DFT results

- amorphous SiO2 with 4.1 OH/nm², reaction O-[C4H12NSi]* + Hf(OtBu)4 → O-Hf(OtBu)3* + [C4H12NSi]OtBu (Hf(OtBu)4 = tetrakis(tert-butoxo)hafnium) at a full inhibitor layer of bis(dimethylamino)dimethylsilane (bound by SiMe2(NMe2)2 + H* → SiC4H12N* + C2H7N; 2.1 per nm²), surface cell area 1.45 nm²: ωB97M-V//r2SCAN+rVV10 (remark: not checked against measurements; crowded by its periodic images; one patch of a glass that a learned potential made; the slab has a lower form) energy barrier with respect to the adsorbed state 2.65 eV
- pair of neutral P and Ga atoms in vacuum, lowest electronic state found, unrestricted calculation: scalar-relativistic CCSD(T) (remark: unlike r2SCAN's) net unpaired electron count at an internuclear distance of 1.8 Å 0.00
- Rh thermal ALD process [RhCl(CO)2]2/O2 on Rh(211), doses: 10 Pa for 2 s then 100 Pa for 10 s, with 5 s purges: a mean-field microkinetic model on rev-vdW-DF2 (worse than guessing on published processes) (remark: this model missed its lab check; every site acts as a step edge in the model; the model has no sink for the precursor's carbon, so any that stays limits growth; saturation is unsure, as dense layers rebuild the surface; no growth of Rh; that may be false, as this functional puts deposition too far uphill) net Rh deposition per ALD cycle at 100 °C 0.090 atoms/nm²
- amorphous In-Ga oxide (In:Ga = 3:1), O atom (bonded to 2 In and 1 Ga; 2.46 Å from the defect) at interstitial H (charge -1; as H on metal; nearest metals In at 1.8 Å, In at 2.0 Å, Ga at 2.4 Å, In at 2.9 Å and In at 3.5 Å): DFT-r2SCAN (remark: such values missed their lab check; a learned potential made the glass; usually not the lowest form at this charge; includes a lasting rearrangement of the glass) electric quadrupole coupling constant C_Q of the O-17 nucleus 5.01 MHz, electric field gradient asymmetry parameter 0.26
- amorphous Si3N4 with 4.3 NH2 and 4.3 NH per nm², reaction C6H4N3* + H* → benzotriazole at a full inhibitor layer of benzotriazole (bound by benzotriazole + NH2* → C6H4N3* + NH3; 3.4 per nm²), 1.16 nm² cell: transition-state theory on optB88-vdW//r2SCAN+rVV10 (remark: r2SCAN+rVV10 missed its lab check on layers' densities and losses; its edge-sharing tetrahedra may be unusually reactive; one patch of a glass that a learned potential made; the slab has a lower form) activation energy from the local Arrhenius slope for gaseous product desorption at 250 °C 0.43 eV, log10(k_des/s⁻¹) of the gaseous product at 250 °C 11.9
- all-amorphous Al2O3-on-InGaZn4O7 stack, O atom (bonded to 1 H at 0.97 Å and 3 Al at 1.91 to 1.98 Å; bonded to the added H; 1.8 Å into the amorphous Al2O3 from the interface) at interstitial H (charge +1; 1.1 Å into the amorphous Al2O3 from the interface) in a stack: HSE06 ΔSCF (remark: atoms' shifts narrowly missed their lab check; one small model of the interface; includes this model's interface dipole) O 1s XPS peak shift toward higher binding energy from the average position inside the amorphous InGaZn4O7 before the defect is introduced 2.61 eV
- CdS (space group P63mc, #186), glide on (0001) with slip vector 1/3[1-100], glide set, 3% normal extension of the slip plane, enthalpy-type fault energy at the fixed normal stress this strain produces: LDA on r2SCAN geometries (remark: not checked against measurements) γ_us (normal relaxation only) 619 mJ/m², GSFE at full slip (normal relaxation only) 8.3 mJ/m²
- the aqueous cleavage of the Ge-O bond of Ge(OH)3-OGeH3 (a cluster model of GeO2) by water, 3 further explicit waters, in pure water, associative path: ωB97M-V/SMD//B3LYP-D4 (remark: this method missed its lab check) gas-phase electronic contribution to ΔG‡ at 25 °C -5.2 kJ/mol, implicit solvation contribution to the free energy barrier at 25 °C 5.2 kJ/mol, contribution of the zero-point energy change to the free energy of activation at 25 °C 12.2 kJ/mol, thermal enthalpy term ΔH‡_therm of the Gibbs energy of activation at 25 °C -5.8 kJ/mol, entropic component of the activation free energy (−TΔS, 25 °C) 60.0 kJ/mol
- a stack of amorphous HfO2 between TaN(001) electrodes, interface 2: LAK (remark: one small model of the interface; the same calculation in HSE06 failed its lab check) electron Schottky barrier height at the metal/oxide interface 0.76 eV
- alpha-Al2O3 (space group R-3c), interstitial Ni, charge +2, 2 unpaired electrons: DFT-r2SCAN smallest eigenvalue of the on-site force-constant matrix of Ni 22.6 eV/Å², Ni self-force constant in the principal direction of intermediate stiffness 22.6 eV/Å², on-site spring constant k_max of nickel in the direction of greatest stiffness 31.7 eV/Å²
- pair of neutral Sb and Ir atoms in vacuum, zero of energy at infinitely separated atoms, lowest electronic state obtained: scalar-relativistic LDA (remark: not checked against measurements) interaction energy at a separation of 0.9 Å 485.4 eV, interaction energy at a separation of 1 Å 306.0 eV
- *CH3NH → *CH2NH + *H over Cu(111): r2SCAN+rVV10//rev-vdW-DF2 (remark: the same calculation in rev-vdW-DF2 missed its lab check) barrier height from the adsorbed reactant to the transition state 1.11 eV
- amorphous InGaZnO4 (cooled at 270 K/ps), O atom (neighbours Ga at 1.89 Å (which has 4 O), Ga at 1.92 Å (4 O), In at 2.37 Å (6 O), In at 2.38 Å (4 O); 2.63 Å from the defect) at an O vacancy (charge +1; the missing O was bonded to 2 In and 1 Ga; nearest metals In at 2.0 Å, In at 2.1 Å, Ga at 2.3 Å, Ga at 3.5 Å and In at 3.8 Å): LAK on r2SCAN geometries (remark: not checked against measurements; a learned potential made the glass; this form is never the stable one in HSE06) ¹⁷O isotropic hfcc -68.7 MHz, ¹⁷O hyperfine coupling A_xx (smallest-magnitude principal value) -58.9 MHz, ¹⁷O hyperfine principal value (intermediate in magnitude) -59.2 MHz, oxygen-17 principal hyperfine parameter A of largest magnitude -87.9 MHz
- Rh2Si(1 0 1) surface (space group Pnma, #62), outer planes as cut: Rh/Rh/Si/Rh at depths of 0.0/0.8/1.2/1.4 Å, axes: 5.5 × 3.9 × 7.4 Å: r2SCAN+rVV10//rev-vdW-DF2 (remark: not checked against measurements) surface energy (at mid-range chemical potentials) 2.85 J m-2
- GaP, chlorine interstitial defect, atoms exchanged with reservoirs of the pure elements: rev-vdW-DF2 with HSE06 band edges (remark: a lower state may be missing; not checked against measurements) energy of defect formation with the Fermi level at the gap centre 2.11 eV, thermodynamically stable charge state at E_F = E_VBM + E_g/2 1 e
- F-doped InGaZnO4 (R3m, 2.78% of O sites substituted, 1.4×10²¹ cm⁻³), crystal with Ga and Zn in separate layers, periodic array of neutral dopants, site beside 1 Ga and 3 Zn, at the undoped r2SCAN lattice, site symmetry m, no spin-orbit coupling: LAK on r2SCAN geometries (remark: not checked against measurements; another form is close in energy, and other methods may prefer it) Fermi level position above the CBM (pristine host, same electron density, compensating jellium) 1.312 eV